Calculated properties

| compound | symmetry | system | theory | result |
|---|---|---|---|---|
| triclinic SnSi$_5$C$_2$Ge$_4$ | #1 | $\mathrm{V_{Si}}^{×}$ center (site 3 of 5), 24 atoms/cell | HISS | density of states within about 0.4 eV of the Fermi level 0.106 states/eV per atom |
| monoclinic TiCuAl$_2$ | #8 | $\mathrm{Ta_{Ti}}$ center, sublattice concentration 1/9 | r²SCAN+SOC | density of states within about 0.4 eV of the Fermi level 0.588 states/eV per atom |
| tetragonal CeS$_2$ | #129 | $\mathrm{I_{S}}$ center (8-fold site), sublattice concentration 1/16 | optB86b-vdW | density of states within about 0.4 eV of the Fermi level 2.978 states/eV per atom; spin polarisation near the Fermi level 28.22 %; largest spin moment on one atom 0.391 μB |
| monoclinic RhAgTe$_4$ | #10 | $\mathrm{V_{Te}}^{×}$ center (3-fold site), 24 atoms/cell | r²SCAN | density of states within about 0.4 eV of the Fermi level 0.394 states/eV per atom |